Formula & Symmetry & System & measured & Functional & Remark & Result \\
\hline
anti-NiAs-type NbN & - & (0001) in-plane biaxial strain of -1% & - & PBEsol & - & strain normal to the (0001) plane 0.559 % \\
rhombohedral CuSbOSe & R3m & - & - & SevenNet-0 (machine-learned potential) & - & volume 18.8 Å³/atom \\
monoclinic Ta$_{2}$W$_{3}$VC$_{6}$ & Cm & (010) biaxial strain, ε$_{∥}$ = -3%, ε$_{⊥}$ = 0 & - & PBEsol & - & density of states within about 0.4 eV of the Fermi level 0.499 states/eV per atom; energy relative to the unstrained cell 54.41 meV/atom; mean in-plane stress, positive in tension -28.63 GPa \\
monoclinic ordered ZnS$_{0.25}$Se$_{0.75}$ & Cc & - & - & HSE06@PBE & - & calculated band gap 2.45 eV \\
orthorhombic AlPb$_{2}$VO$_{6}$ & Amm2 & - & - & LDA & doubtful & mean electron effective mass 0.96 m_e \\
orthorhombic HfWO$_{5}$ & Pmn2$_{1}$ & (100) in-plane biaxial strain of +2% & - & r2SCAN & - & mean electron effective mass 0.86 m_e \\
CsCl-type LaZn & Pm-3m & -1% biaxial strain in the (111) plane & - & PBEsol & - & density of states within about 0.2 eV of the Fermi level 1.051 states/eV per atom; mean Fermi velocity 4.115 10⁵ m/s \\
monoclinic Sr$_{2}$Pb$_{2}$As$_{3}$Cl$_{3}$ & Cm & - & - & PBE & - & formation energy -1.08 eV/atom \\
B$_{2}$PN & - & sheet, -3% in-plane biaxial strain & - & HSE03 & - & calculated smallest direct gap 2.244 eV \\
TiMo3Se4Te4 & P3m1 & +2% biaxial strain in the (0001) plane & - & PBE+D3(BJ) & - & strain normal to the (0001) plane -1.068 % \\
cubic CeLaCu$_{4}$ & F-43m & - & - & PBEsol & - & net magnetic moment 0.15 μB/atom \\
trigonal Li$_{2}$MnN$_{2}$ & P-3m1 & under uniaxial strain of -1.5% in the [1-100] direction & - & PBEsol & - & volume 8.2 Å³/atom \\
orthorhombic Sc$_{2}$PBr$_{2}$Cl & Pmmm & (010) in-plane biaxial strain of +1% & - & PBE & - & lattice constant a 5.232 Å; lattice constant b 5.350 Å; lattice constant c 5.429 Å; density 3.454 g/cm³; mean distance to the nearest neighbour 2.636 Å; shortest distance from Cl to its first shell of neighbours 2.616 Å \\
orthorhombic Nb$_{2}$Ti$_{2}$CN$_{3}$ & Cmmm & under uniaxial strain of -2.25% in the [001] direction & - & PBEsol & - & volume 10.0 Å³/atom \\
trigonal ordered Mg$_{0.25}$Cd$_{0.75}$Se & P3m1 & - & - & PBE0@PBE & - & calculated band gap 2.37 eV \\
ZnHgSeTe & R3m & on the lattice of CdHgSeTe & - & PBE & without LO-TO splitting & highest zone-center phonon frequency 138 cm-1 \\
rhombohedral SrTiO$_{3}$ & R3m & with the lattice vectors of BaTiO$_{3}$ & unstrained SrTiO3 (cubic, Pm-3m): refractive index 2.38 (at 656.3 nm); unstrained SrTiO3 (perovskite, Pm-3m): electronic permittivity 5.2; unstrained SrTiO3 (phase not stated): size of the birefringence 0.001 (single crystal, 99% 18O-substituted, ferroelectric, approximate low-temperature maximum, zero field, rotating analyzer) & PBE & - & lowest optical phonon at the zone centre (negative if imaginary) 88.47 cm⁻¹; mean electronic relative permittivity 5.148; long-wavelength refractive index (mean over directions) 2.269; birefringence (extraordinary less ordinary index) -0.174 \\
orthorhombic Ti$_{3}$HfCN$_{3}$ & Amm2 & - & - & PBE & - & lattice constant a 3.087 Å; lattice constant b 8.700 Å; lattice constant c 6.164 Å; density 7.546 g/cm³; mean distance to the nearest neighbour 2.146 Å; shortest distance from N to its first shell of neighbours 2.143 Å \\
Ba2TiPbO6 & Amm2 & -3% uniaxial strain along [100] & - & PBEsol & - & mean electron effective mass 0.82 m_e \\
TiO$_{2}$(B) & C2/m & (001) in-plane biaxial strain of -3% & TiO2 (TiO2 (B), C2/m): band gap 3.0 eV (n-type) & GFN1-xTB (tight binding) & - & calculated band gap 2.11 eV \\
hexagonal MgLi$_{3}$ & P6$_{3}$/mmc & - & - & PBEsol & - & lowest optical phonon at the zone centre (negative if imaginary) 87.89 cm⁻¹ \\
tetragonal CrHfCN & P4/mmm & - & - & MACE-MPA-0 (machine-learned potential) & - & volume 10.4 Å³/atom \\
trigonal InGaAlP$_{3}$ & P3m1 & (0001) in-plane biaxial strain of -1% & - & GW (G₀W₀@LDA) & - & calculated smallest direct gap 1.938 eV \\
KNa2AuO2 & I4mm & - & - & PBEsol+D4 & - & elastic constant C11 76.42 GPa; elastic constant C12 16.89 GPa; elastic constant C13 36.86 GPa; elastic constant C33 52.18 GPa; elastic constant C44 -1.46 GPa \\